First-principles data

Crystal & Symmetry & Method & Remark & Result \\
\hline
ZrIn$_{2}$Br$_{6}$ & Fm-3m, no. 225 & r²SCAN+rVV10 & - & energy to give off solid Br 1.60 eV per atom; mass that the first step gives off as Br 30.0 % \\
TaTe$_{2}$Br$_{6}$ & P-1, no. 2 & r²SCAN+rVV10 & the crystal is unstable & energy to give off solid Br 0.45 eV per atom \\
Hf$_{2}$TeBr$_{6}$ & P-1, no. 2 & r²SCAN+rVV10 & the crystal is unstable & energy to give off solid Br 1.30 eV per atom \\
IrTe$_{6}$Br$_{3}$ & R-3c, no. 167 & r²SCAN+D4 & - & energy to give off solid Br 0.70 eV per atom; mass that the first step gives off as Br 20.0 % \\